DFT results

[PBEsol] Ba2IrO4 (space group I4/mmm), (100) surface, 8.0 Å film: electron work function = 3.3 eV
[OFR2] RhZn, (110) film, about 10 Å thick, with Au for the outermost Rh: electron work function = 4.9 eV
[PBEsol] Ta4AlSi (100) (space group I422, no. 97), 6.2 Å thick layer: electron work function = 4.0 eV
[HSE06] Pd2NiSn4 (space group R-3m), (10-11) surface, 7.2 Å film: electron work function = 4.3 eV
[HISS] Au2Ag6Sb (010) (space group Immm, no. 71), 4.3 Å thick layer: electron work function = 4.0 eV
[r²SCAN+SOC] RuRh2Pd (space group R-3m), (11-20) surface, 8.0 Å film: electron work function = 4.5 eV
[r2SCAN] Ca2PtAs2, (001) film, about 10 Å thick (on the ordered crystal's own axes), with Sb for the outermost As: electron work function = 4.8 eV
[MS-B86bl] Ta4WRu (110) (space group P4/mmm, no. 123), 9.0 Å thick layer: electron work function = 4.5 eV